Relaxed structures from a DFT study of interstitial O near the interface of HfO2/SiO2 on Si(110)

They can include metastable forms and reference structures, such as a clean host or a free molecule. Learned potentials proposed many of the starting structures, and made any amorphous part.

A periodic cell (H8Hf68O261Si244, charge -2), relaxed in HSE06:
581
Lattice="10.8885 11.549 0 -10.8885 11.549 0 -0.6497 0.8591 35.8661" pbc="T T T"
Si 2.409 5.86 0.218
Si 2.41 17.41 0.189
Si -2.839 6.017 0.287
Si 1.201 7.929 0.34
Si -4.16 7.986 0.275
Si 6.716 7.99 0.278
Si -8.324 9.877 0.253
Si 2.565 9.887 0.26
Si 7.908 10.053 0.345
Si -2.858 17.569 0.29
Si 1.196 19.472 0.335
Si -2.981 10.055 0.35
Si -4.11 15.528 0.362
Si 6.788 15.53 0.371
Si 6.51 11.949 0.535
Si -4.385 11.954 0.516
Si -2.767 13.61 0.522
Si 8.124 13.61 0.532
Si -8.293 13.701 0.479
Si 2.602 13.7 0.485
Si 1.113 3.954 0.573
Si -9.641 11.783 0.573
Si 1.245 11.788 0.577
Si 1.12 15.501 0.561
Si 3.938 5.973 2.112
Si 3.939 17.521 2.095
Si -5.57 7.917 2.194
Si 5.314 7.92 2.201
Si -6.987 9.81 2.231
Si 3.898 9.813 2.239
Si -1.535 5.995 2.289
Si -0.15 7.933 2.3
Si -1.552 9.866 2.282
Si -5.522 15.627 2.287
Si 5.371 15.631 2.29
Si -1.54 17.543 2.283
Si -0.152 19.479 2.296
Si -1.548 21.414 2.274
Si -1.441 2.105 2.44
Si -5.697 11.769 2.401
Si 5.192 11.767 2.413
Si -6.948 13.739 2.388
Si -1.446 13.659 2.432
Si 3.947 13.741 2.392
Si -0.108 0.181 2.464
Si -0.19 4.065 2.473
Si -0.116 11.734 2.462
Si -0.188 15.616 2.461
Si 2.599 5.997 4.133
Si 2.601 17.545 4.121
Si -2.87 6.008 4.22
Si -4.262 7.903 4.172
Si 1.198 7.904 4.226
Si 6.627 7.904 4.173
Si -8.309 9.803 4.205
Si -2.886 9.819 4.22
Si 2.577 9.806 4.211
Si 8.005 9.818 4.215
Si -4.241 11.744 4.245
Si -4.219 15.631 4.237
Si 6.672 15.632 4.241
Si -2.872 17.556 4.215
Si 1.2 19.451 4.219
Si 1.216 4.099 4.324
Si -9.631 11.742 4.317
Si 1.255 11.745 4.314
Si 6.649 11.743 4.252
Si -8.338 13.716 4.275
Si -2.898 13.678 4.267
Si 2.551 13.718 4.276
Si 7.992 13.677 4.273
Si 1.215 15.648 4.316
Si -1.521 5.997 6.149
Si 3.921 5.987 6.107
Si -5.602 7.898 6.104
Si 5.286 7.9 6.104
Si -6.946 9.821 6.133
Si 3.942 9.822 6.139
Si -5.596 15.619 6.141
Si 5.294 15.62 6.143
Si -1.522 17.545 6.142
Si 3.921 17.535 6.1
Si -1.522 21.367 6.147
Si -0.161 0.2 6.168
Si -1.515 2.136 6.191
Si -0.159 4.075 6.232
Si -0.141 7.903 6.163
Si -1.523 9.819 6.152
Si -0.16 11.75 6.168
Si -5.602 11.755 6.151
Si 5.286 11.756 6.154
Si -6.947 13.692 6.16
Si -1.515 13.685 6.183
Si 3.941 13.694 6.163
Si -0.16 15.624 6.225
Si -0.141 19.45 6.155
Si -4.274 7.896 8.034
Si 6.614 7.896 8.033
Si -9.658 11.75 8.035
Si 1.233 11.75 8.036
Si -2.896 17.539 8.041
Si 1.215 4.056 8.149
Si -2.894 5.991 8.051
Si 2.584 5.971 8.074
Si 1.235 7.911 8.072
Si -8.3 9.829 8.069
Si -2.908 9.814 8.069
Si 2.59 9.83 8.076
Si 7.979 9.815 8.064
Si -4.252 11.757 8.071
Si 6.637 11.759 8.069
Si -8.31 13.686 8.073
Si -2.883 13.683 8.108
Si 2.58 13.688 8.079
Si 8.006 13.686 8.117
Si -4.245 15.606 8.065
Si 1.214 15.606 8.143
Si 6.643 15.608 8.07
Si 2.583 17.52 8.068
Si 1.234 19.459 8.064
Si -1.467 6.004 9.911
Si -0.184 11.73 9.873
Si -1.472 17.551 9.901
Si -0.19 23.281 9.869
Si -1.482 2.127 10.028
Si 3.92 5.935 10.035
Si -5.639 7.89 9.953
Si -0.13 7.925 9.979
Si 5.25 7.893 9.953
Si -6.978 9.83 10.036
Si -1.532 9.82 9.979
Si 3.913 9.832 10.043
Si -5.618 11.755 9.984
Si 5.271 11.756 9.978
Si -6.992 13.688 10.017
Si -1.48 13.673 10.013
Si 3.897 13.69 10.027
Si -5.579 15.579 10.003
Si 5.31 15.584 10.009
Si 3.916 17.486 10.032
Si -0.136 19.472 9.965
Si -1.535 21.37 9.973
Si -0.158 4.077 10.075
Si -0.161 15.624 10.068
Si -2.79 6.005 11.802
Si -4.182 7.879 11.776
Si 6.702 7.888 11.777
Si -9.77 11.735 11.754
Si 1.125 11.727 11.76
Si 6.673 11.769 11.846
Si -8.526 13.719 11.832
Si 2.364 13.718 11.849
Si -4.031 15.569 11.796
Si 6.859 15.581 11.803
Si -2.811 17.55 11.781
Si 1.255 7.872 11.885
Si -2.853 9.824 11.94
Si 8.043 9.827 11.94
Si -4.219 11.769 11.861
Si 1.237 19.416 11.875
Si 2.548 5.94 11.986
Si -8.373 9.843 11.971
Si 2.534 9.848 11.989
Si -2.777 13.604 11.974
Si 8.1 13.611 11.99
Si 2.54 17.489 11.982
Si 1.027 4.07 12.128
Si 1.025 15.619 12.121
Si -5.518 15.649 13.515
Si 5.37 15.656 13.521
Si -5.745 11.984 13.607
Si 5.162 11.996 13.598
Si -7.057 13.893 13.571
Si 3.838 13.898 13.588
Si -5.506 8 13.671
Si 5.388 8.014 13.681
Si -6.792 9.916 13.744
Si -0.131 11.696 13.708
Si -0.143 23.287 13.698
Si -1.594 5.996 13.806
Si 4.078 6.01 13.792
Si -0.057 7.782 13.798
Si -1.398 9.671 13.841
Si 4.113 9.935 13.774
Si -1.627 17.533 13.782
Si 4.066 17.555 13.791
Si -0.092 19.312 13.777
Si -1.385 21.244 13.847
Si -1.698 1.897 14.134
Si -0.455 3.98 14.148
Si -1.666 13.436 14.102
Si -0.456 15.535 14.134
O 1.234 11.821 14.671
O -9.673 11.948 14.662
H 5.902 12.281 14.828
H -2.588 6.207 14.893
O 6.378 8.336 14.943
H -5.053 12.257 14.867
H -2.619 17.744 14.87
O -4.531 8.302 14.95
O -7.614 14.338 15.085
O 3.294 14.337 15.11
O 0.854 7.82 15.193
O -5.269 15.495 15.179
O 5.63 15.511 15.184
O 0.818 19.259 15.175
O 3.508 5.475 15.271
O -2.133 9.286 15.269
O 3.508 17.024 15.276
O -2.142 20.906 15.27
O -7.049 9.678 15.359
O 3.913 9.739 15.405
O -2.656 13.01 15.368
O 8.239 13.029 15.436
O 0.243 4.21 15.644
O 0.235 15.781 15.629
Si -6.795 15.574 15.825
Si 4.108 15.583 15.842
Si -3.613 9.198 15.93
Si 7.271 9.245 15.935
O -4.031 10.763 16.049
O 6.833 10.805 16.09
Si -9.653 11.515 16.209
O 0.461 21.65 16.204
Si 1.253 11.529 16.251
O 0.433 10.146 16.414
Si 0.907 20.134 16.523
Si 0.946 8.62 16.59
Si -3.277 12.105 16.595
Si 7.601 12.128 16.666
Si -7.472 9.88 16.887
Si 3.472 9.933 16.931
O -8.214 11.323 16.901
O 2.699 11.359 16.934
O 0.512 12.715 16.983
O -10.463 12.575 17.051
Si -0.145 4.461 17.186
O 2.449 8.69 17.181
Si -0.157 16.055 17.167
O 2.389 20.196 17.166
O -1.496 5.349 17.341
O -3.705 8.479 17.349
O 7.184 8.511 17.344
O -1.52 16.923 17.302
O -6.878 15.439 17.402
O 4.046 15.469 17.422
O -4.384 12.919 17.47
O -2.103 11.631 17.597
O 6.526 12.948 17.58
O -0.112 19.642 17.642
O -0.008 7.994 17.697
O 8.749 11.615 17.676
O -0.492 3.111 17.988
O 1.043 5.214 17.982
O -0.488 14.717 17.997
O 1.017 16.832 17.956
O -6.392 9.892 18.082
O 4.543 9.97 18.142
Si 0.414 1.858 18.412
Si 0.471 13.492 18.379
O -3.872 17.432 18.544
O -3.825 5.867 18.646
Si -2.238 5.729 18.707
Si -2.291 17.286 18.657
O -8.998 13.771 18.98
O 1.914 13.899 18.991
O -1.89 7.306 19.146
Si -4.405 13.317 19.054
O -1.926 18.853 19.124
Hf -4.016 7.924 19.198
Si 6.498 13.327 19.174
Hf -4.066 19.455 19.173
Si -0.446 19.556 19.198
Si -0.397 7.986 19.25
O -3.627 14.69 19.255
Hf -7.274 15.204 19.323
O 7.32 14.675 19.4
Hf 3.655 15.287 19.357
Hf -1.766 11.125 19.468
Si 1.229 5.502 19.59
O 4.759 7.923 19.644
Hf 8.991 11.086 19.557
O -0.115 12.563 19.598
Si 1.228 17.116 19.563
O -0.188 0.996 19.673
O -6.091 7.903 19.671
Si -6.653 9.472 19.653
Si 4.243 9.504 19.699
O -5.914 13.558 19.689
O 2.815 5.544 19.808
O 4.989 13.628 19.772
O 2.81 17.115 19.78
O -0.496 9.443 19.938
O -3.148 9.609 19.872
O 7.631 9.592 19.907
O -3.639 12.144 19.911
O 0.602 18.581 19.921
O 0.578 6.941 19.993
O -1.957 16.515 20.036
O -0.586 20.958 19.986
O -1.874 4.945 20.07
O -8.142 9.784 20.134
O 2.734 9.816 20.105
O 7.192 12.126 20.059
O 0.578 4.29 20.422
O -5.906 16.273 20.436
O 0.508 16.003 20.465
O 5.026 16.363 20.506
Hf -3.885 4.552 20.745
O -5.627 10.136 20.696
Hf -3.932 16.049 20.668
O 5.205 10.089 20.862
O -4.216 18.209 20.936
O -4.147 6.734 21.017
Hf -9.313 12.954 21.053
Hf 1.592 13.03 21.058
O -7.917 14.44 21.092
O 2.969 14.536 21.12
Hf 4.418 6.586 21.355
O -1.861 11.332 21.486
Hf 4.546 18.218 21.469
Hf -3.961 10.783 21.593
O 8.977 11.193 21.589
Hf 6.857 10.712 21.825
O -7.748 11.992 21.799
O 3.152 12.057 21.751
Hf -0.791 4.477 21.897
Hf -0.824 16.404 21.929
O 3.07 7.953 21.989
O -10.193 11.153 21.983
O 0.708 11.221 21.953
Hf -6.319 13.611 21.961
Hf 4.55 13.696 22.015
O -4.526 14.565 22.006
O 3.125 19.52 22.035
O -1.314 7.567 22.097
Hf 2.469 10.012 22.115
O 6.37 14.641 22.098
O -1.339 18.737 22.092
Hf -0.881 9.529 22.247
Hf -8.411 9.969 22.15
Hf -0.931 20.852 22.235
O -2.739 5.044 22.48
O -2.922 16.521 22.49
O -3.038 20.581 22.522
O -3.094 9.265 22.615
O -5.254 11.979 22.615
O -1.521 2.75 22.715
O 3.335 5.526 22.719
O 5.577 12.068 22.664
O -1.412 14.577 22.739
O 0.947 2.143 22.772
Hf -3.075 7.142 22.816
O 1.023 13.719 22.813
O 3.457 17.147 22.812
Hf -3.224 18.561 22.8
O 0.45 5.502 22.894
O 0.949 8.813 22.939
O 0.933 20.262 22.901
O 5.577 7.266 23.017
O 0.618 17.055 23.005
O -5.23 7.412 23.115
Hf 10.112 12.314 23.231
Hf -0.768 12.539 23.249
Hf 1.694 6.952 23.391
Hf 1.818 18.509 23.476
O 3.724 10.026 23.722
O -7.145 14.378 23.678
Hf -3.334 14.543 23.728
O 3.74 14.507 23.732
O -7.113 10.004 23.765
O -2.685 12.623 23.796
Hf 7.528 14.34 23.79
O -1.092 10.607 23.884
O 8.177 12.385 23.869
O -1.103 21.921 23.88
O 6.313 10.121 24.296
O -4.945 16.191 24.428
Hf 4.804 8.417 24.49
O 5.983 16.203 24.468
Hf -6.914 16.381 24.486
Hf -5.98 8.503 24.633
O -4.612 10.137 24.638
Hf 4.89 11.616 24.622
Hf -5.92 11.692 24.582
Hf 4.031 16.422 24.575
O -2.549 6.707 24.748
O 3.268 7.065 24.716
Hf -8.995 13.778 24.694
Hf 1.875 13.923 24.737
O -2.58 18.189 24.736
O 6.04 13.34 24.846
O -4.848 13.421 24.792
O 3.362 18.674 24.851
O -10.665 12.599 24.964
O 0.144 12.817 25.021
O 2.04 4.2 25.145
O 3.066 12.39 25.211
O 0.615 6.708 25.273
O -7.761 12.294 25.267
O 2.091 15.908 25.286
Hf -2.62 10.536 25.398
Hf 8.183 10.546 25.426
O 0.69 18.404 25.352
O -2.965 3.473 25.651
O -2.988 15.092 25.656
O -1.233 9.195 25.884
O -5.144 18.578 25.916
Hf -3.713 5.442 26.005
O -5.015 7.077 26.006
Hf -3.833 17.026 26.03
O -1.411 20.678 26.034
Hf -1.131 18.832 26.107
Hf -1.067 7.344 26.163
O 4.616 9.239 26.286
O -2.021 12.034 26.447
O 8.949 12.016 26.433
O 3.828 5.356 26.568
O -6.349 9.239 26.605
O -5.627 11.811 26.64
Hf 1.673 5.527 26.723
O 5.088 11.831 26.655
Hf -4.459 13.908 26.73
O 3.885 17.011 26.693
Hf 6.383 13.928 26.773
Hf 1.744 17.295 26.829
O -9.322 13.57 26.873
O 1.579 13.709 26.881
O 7.111 10.13 27.009
Hf -10.978 12.042 27.045
O -3.508 9.843 27.077
Hf -0.123 12.112 27.067
O -6.499 14.097 27.208
O 4.366 14.209 27.167
O -2.311 6.129 27.328
O 1.712 11.008 27.342
O -2.348 17.694 27.337
O 2.264 7.315 27.422
Hf 4.29 7.436 27.434
O -9.15 10.801 27.378
Hf -7.645 12.35 27.413
Hf 3.201 12.444 27.421
O -4.689 15.836 27.435
O 6.213 15.868 27.414
Hf -6.401 7.362 27.479
O 0.067 4.595 27.587
O 0.122 16.276 27.576
O 2.471 19.14 27.625
Hf 5.42 10.143 27.949
Hf -5.14 10.231 27.92
O -0.153 7.419 27.988
O -0.107 18.958 27.955
Hf 1.479 9.074 28.291
Hf 1.124 20.589 28.295
O 2.404 4.459 28.397
O 3.45 9.176 28.379
Hf -6.535 15.767 28.383
Hf 4.373 15.789 28.438
O -0.438 1.697 28.506
O -0.431 10.478 28.454
O -4.041 13.203 28.496
O 6.825 13.289 28.542
O -0.432 13.358 28.498
O 2.435 16.197 28.509
O -0.498 21.986 28.498
Hf 0.984 3.013 28.736
Hf 1.022 14.658 28.684
O 5.769 8.316 28.758
Hf -1.079 5.755 28.975
O -5.516 8.537 28.96
O -6.597 11.438 29.009
O 4.32 11.615 29.048
Hf -1.15 17.251 28.983
O -6.24 17.668 28.989
O 4.907 17.65 29.069
O -8.285 13.342 29.274
O 2.637 13.508 29.288
O -2.785 11.329 29.618
O 8.098 11.407 29.692
O -2.626 4.72 29.761
Si -1.321 10.643 29.791
O -2.659 16.213 29.771
Si -3.54 12.717 29.938
Si -1.371 22.235 29.854
Si 7.325 12.788 29.98
O 1.742 20.52 30.108
O 0.219 4.38 30.154
O 1.501 8.915 30.234
O 0.157 15.903 30.155
O -1.713 9.216 30.349
O -6.223 14.849 30.302
O 4.698 14.93 30.349
O -1.741 20.79 30.378
Hf 5.387 7.266 30.511
Hf -6.766 12.699 30.565
Hf 4.123 12.799 30.621
O -2.537 13.762 30.63
O -1.16 18.359 30.623
O -1.131 6.776 30.692
Hf -5.507 7.273 30.658
O 8.344 13.829 30.655
O -0.451 11.499 30.857
O -4.835 12.457 30.868
O 6.049 12.551 30.94
O -0.417 23.029 30.895
Si -2.704 3.831 31.086
O -3.652 7.584 31.103
Si -2.726 15.301 31.09
O -3.676 19.106 31.143
Si -2.082 7.941 31.223
O 3.994 8.432 31.206
Si -2.126 19.492 31.223
O -6.888 8.433 31.412
Si 2.412 8.491 31.492
Si 2.409 20.064 31.519
O 0.421 2.348 31.634
O -5.995 17.173 31.623
Si 0.06 3.938 31.716
O 0.43 13.873 31.7
Si 0.037 15.45 31.72
Si -5.696 15.622 31.681
Si 5.215 15.672 31.741
O 4.838 17.211 31.76
O -4.111 15.413 31.9
O 6.808 15.534 31.918
O 1.806 18.622 31.95
O 1.923 7.026 31.999
O -1.482 4.137 32.139
O -7.557 11.805 32.137
Si -0.205 12.43 32.124
Si -11.084 12.47 32.128
O -1.511 15.64 32.137
O 3.311 11.854 32.155
O 1.109 4.667 32.708
O 2.165 9.502 32.73
O 1.093 16.227 32.671
O 2.004 21.099 32.684
O -1.852 8.368 32.777
O -6.479 14.729 32.822
O 4.45 14.712 32.84
O -1.842 19.91 32.768
O -1.587 12.639 32.943
O 9.31 12.668 32.944
Si 2.327 11.046 33.143
Si -8.58 11.066 33.139
O 0.868 11.733 33.098
O -9.988 11.847 33.127
Si 1.34 6.195 33.224
Si 1.297 17.754 33.194
O -0.115 6.668 33.721
O -0.157 18.184 33.725
Si -1.27 7.708 34.097
Si -1.288 19.25 34.098
Si -6.524 14.654 34.44
O 2.307 6.372 34.542
Si -1.9 12.703 34.509
Si 8.976 12.708 34.509
Si 4.374 14.644 34.46
O 2.287 17.952 34.492
O -8.121 10.965 34.711
O 2.766 11.003 34.727
O -2.431 6.911 34.901
O -2.69 11.344 34.928
O 8.177 11.347 34.906
O -2.713 14.045 34.941
O 8.166 14.05 34.944
O -2.458 18.469 34.898
H -5.714 8.811 34.954
H 5.161 8.818 34.958
O -0.617 8.858 35.038
O -5.836 13.285 34.998
O 5.055 13.277 35.02
O -8.059 14.646 34.953
O 2.834 14.645 34.954
O -5.762 15.991 34.974
O 5.13 15.987 34.987
O -0.62 20.397 35.031
O -0.484 12.81 35.243
O -0.509 1.245 35.264
H -0.484 4.65 35.303
H -0.477 16.179 35.295
